{"compound": "diamond cubic silicon", "space_group": "No. 227", "system": "Ni–Ga defect pair (Ni_i–Ga_Si), charge 0, spin 1/2, about Cs symmetry, nucleus: Si with 4 Si at 2.34 to 2.36 Å, 4.47 Å from the atom with the most spin, mean of 2 alike", "method": "HSE06", "remark": "the isotropic part lacks core polarization", "principal ²⁹Si hyperfine value (smallest in size) [MHz]": -5.24, "principal ²⁹Si hyperfine value (middle in size) [MHz]": -5.93, "principal ²⁹Si hyperfine value (largest in size) [MHz]": -11.3}
{"compound": "the reaction Ru(CH2CHCH2)2(cod)* → Ru(CH2CHCH2)(CH2CHCH)(cod)* + H* on Ru(0001) precovered with 7.5 O per nm²", "system": "1.59 nm² cell, cod: 1,5-cyclooctadiene", "method": "harmonic transition-state theory on r²SCAN+rVV10//rev-vdW-DF2", "remark": "the same calculation in rev-vdW-DF2 missed its lab check on clean surfaces' barriers; may be too fast, as any rise to the separated fragments isn't counted", "log10 of the forward rate constant in s⁻¹ (200 °C)": 5.9, "log10 of the forward rate constant in s⁻¹ (300 °C)": 7.1, "log10 of the forward rate constant in s⁻¹ (400 °C)": 7.9}
{"compound": "tantalum disilicide", "space_group": "No. 180", "system": "Sb diffusion by exchange with a vacancy, occupying the Si lattice site, associated with a missing Si atom", "method": "r2SCAN", "remark": "this method missed its lab check", "activation energy of diffusion at a fixed vacancy concentration [eV]": 0.53}
{"compound": "CF3CO* → CCF3* + O* on Ir(111) precovered with 5.8 O/nm²", "system": "surface cell area 1.03 nm²", "method": "optB88-vdW//rev-vdW-DF2", "remark": "not checked against measurements", "reaction energy (each species adsorbed separately) [eV]": 0.27}
{"compound": "tetragonal strontium titanate", "space_group": "No. 140", "system": "Ti-site Rh (RhTi), overall spin moment 2 μB when the defect charge is +1, 1 μB when it is 0", "method": "HSE06", "remark": "the carrier changes its orbital on the way; depends on the cell's size; may include a distortion of the host itself; from an extrapolated curve; such barriers missed their lab check, and real ones can be far lower", "classical capture barrier from the configuration-coordinate curves (electron capture at charge +1) [eV]": 0.68, "classical capture barrier from the configuration-coordinate curves (hole capture at charge 0) [eV]": 0.00}
{"compound": "bare monoclinic HfO2(-111)", "system": "surface O atom (bonded to 2 Hf, and to C of the adsorbate; level with the adsorbate-free surface's top heavy atom) beside intact adsorbed EtCOOH, coverage 0.76 per nm²", "method": "PBEsol ΔSCF on r²SCAN+rVV10 geometries", "remark": "its lab check passed, but had no case like this; at best metastable, as a reacted form is lower; a bond of the surface opens", "core-level O 1s binding energy (from the vacuum level of the adsorbate-free surface, calibrated to one measured line) [eV]": 536.90, "core-level O 1s binding-energy shift (relative to the substrate's own line) [eV]": 1.25}
{"compound": "bilayer of ZrSSe (Se-Zr-S from the bottom) on ZrSe2 in AbC BaC stacking", "system": "stacking listed bottom to top, anions in uppercase, layers strained to a common in-plane lattice constant", "method": "HSE06 on r²SCAN+rVV10 geometries", "remark": "not checked against measurements", "valence band maximum relative to the vacuum above (at Γ) [eV]": -6.091, "share of the valence band maximum on layer 1 from the bottom [%]": 99, "share of the valence band maximum on layer 2 from the bottom [%]": 1, "conduction band minimum relative to the vacuum above (at M) [eV]": -5.014, "share of the conduction band minimum on layer 1 from the bottom [%]": 98, "share of the conduction band minimum on layer 2 from the bottom [%]": 2}
{"compound": "PbS", "space_group": "Fm-3m", "system": "cleavage on the (111) plane, cut between atomic planes 1.73 Å apart, with Pb outermost on one side and S on the other", "method": "r2SCAN", "remark": "not checked against measurements", "peak traction (in rigid separation) [GPa]": 16.1, "opening at the peak traction [Å]": 0.95}